Computed values

Q: What does r2SCAN give for Zr<sub>3</sub>NiSi<sub>2</sub> (Pnma, orthorhombic)?
A: The bare Drude plasma energy is 2.29 eV, the lowest unscreened intraband plasma energy over electric-field directions is 1.79 eV, the position of the lowest plasmon resonance is 17.06 eV, the solar absorptance at zero transmittance is 46 %, the T<sub>vis</sub> of a 10 nm film is 27 % and the width of the photon-energy range with hyperbolic dispersion is 0.00 eV.

Task: estimate the r2SCAN result for Li<sub>2</sub>MgPt<sub>2</sub>Si<sub>2</sub> (R-3m, rhombohedral).
Answer: bare Drude plasma energy 6.25 eV, lowest unscreened intraband plasma energy over electric-field directions 1.97 eV, position of the lowest plasmon resonance 16.74 eV, −ε<sub>1</sub>/ε<sub>2</sub> at 633 nm 0.51, solar absorptance at zero transmittance 38 % and T<sub>vis</sub> of a 10 nm film 38 %